Calculated properties

Formula & Space group & Theory & Largest site-resolved magnetic moment [Bohr magnetons] & μ_0M_s [T] & Energetic preference for ferromagnetism over the lowest-lying alternative ordering [meV per magnetic atom] \\
\hline
Mn₃CrF₁₀ & P-1, triclinic & GGA-PBE & 3.97 & 0.00 & -2 \\